First-principles data

Calculations on La2FeAlO6 (No. 123) with mTASK yield a computed E_gap of 1.56 eV.
Calculations on VFeRhPt (No. 47) (at a pressure of 3 GPa) with PBEsol (remark: doubtful) yield a computed E_gap of 0.00 eV.
With r2SCAN, we obtain for Sr4IrAg3 (No. 166) a computed E_gap of 0.00 eV.
With HSE06, we obtain for Fe2InSi (No. 123) (ferromagnetic (100) planes stacked antiferromagnetically) a computed E_gap of 0.00 eV.
With HSE06, we obtain for Ni5AgIn9 (No. 157) a computed E_gap of 0.00 eV.
Calculations on Cu2MoSe4 (No. 121) (+2.4% shear, axes [100] and [001]) with r2SCAN+rVV10 yield a computed E_gap of 0.99 eV.
Calculations on ZrWS3Se (Pm) (+3% uniaxial strain along [001]) with HSE06 yield a computed E_gap of 0.00 eV.
With HSE06, we obtain for Pb3CdS4 (No. 25) a computed E_gap of 0.90 eV.